Simulation summary

When BH2I* → BHI* + H* on Cu(111) is calculated with RPBE//rev-vdW-DF2 (remark: only an estimate, as no saddle converged; a reactant or product has no intact minimum), the energy of the activated complex relative to the reactant in the gas phase is 0.16 eV.
When the reaction Ru(dmbd)(CO)3* → Ru(dmbd)(CO)2* + CO* on Ru(0001) precovered with 7.5 H per nm² (1.59 nm² cell, dmbd: 2,3-dimethylbutadiene) is calculated with RPBE//rev-vdW-DF2, the energy of the activated complex relative to the reactant in the gas phase is -0.54 eV and the coverage-induced shift of the transition-state energy from its clean-surface value, both relative to the gas phase is 0.41 eV.
When the loss of one H atom from adsorbed N2H4 to the Mo(110) surface, leaving NH2NH* and H*, at a NH precoverage of 12.5 per nm² (1.12 nm² cell) is calculated with r2SCAN+rVV10//rev-vdW-DF2 (remark: the same calculation in rev-vdW-DF2 missed its lab check on clean surfaces' barriers; the barrier may be too high, as the path starts above the reactants' lowest state; any barrier to entering the layer is left out), the energy of the activated complex relative to the reactant in the gas phase is 0.19 eV.
When SiHI3* decomposition to SiI3* + H* on the Si termination of C49-TiSi2(021) in the a < c < b cell setting is calculated with RPBE//rev-vdW-DF2, the energy of the activated complex relative to the reactant in the gas phase is 0.56 eV.
When the reaction Rh(acac)3* → Rh(CH3C(O)CHC(CH2)O)(acac)2* + H* on Rh(111) precovered with 23.5 B per nm² (1.57 nm² cell, acac: acetylacetonate) is calculated with optB88-vdW//rev-vdW-DF2 (remark: the same calculation in rev-vdW-DF2 missed its lab check on clean surfaces' barriers; the layer has a lower arrangement that the search missed; the surface itself rearranges; the search may have missed a lower arrangement of the layer), the energy of the activated complex relative to the reactant in the gas phase is -0.84 eV.
When the reaction O2* → 2 O* on Ir(111) precovered with 5.8 O per nm² (1.03 nm² cell) is calculated with RPBE//rev-vdW-DF2 (remark: any barrier to entering the layer is left out), the energy of the activated complex relative to the reactant in the gas phase is -0.28 eV.
We ran RPBE//rev-vdW-DF2 on the reaction Cu(acac)2* → Cu(acac)* + acac* on Al-terminated θ-CuAl2(001) precovered with 2.7 C2H5 per nm² (1.83 nm² cell, acac: acetylacetonate) (remark: the saddle has no imaginary mode on a rigid slab; the surface itself rearranges) and found that its energy of the activated complex relative to the reactant in the gas phase is -1.12 eV.
We ran r2SCAN+rVV10//rev-vdW-DF2 on the reaction C6H6* → cyclo[CCHCHCHCHCH]* + H* on Si-terminated tetragonal MoSi2(112) precovered with 16.9 Si per nm² (1.24 nm² cell) (remark: the same calculation in rev-vdW-DF2 missed its lab check on clean surfaces' barriers; the layer has a lower arrangement that the search missed; the surface itself rearranges; counts from the reactant's rearranged layer; the top may be too high, as its layer is in a higher form than the reactant's) and found that its energy of the activated complex relative to the reactant in the gas phase is 0.47 eV and its coverage-induced shift of the transition-state energy from its clean-surface value, both relative to the gas phase is 0.06 eV.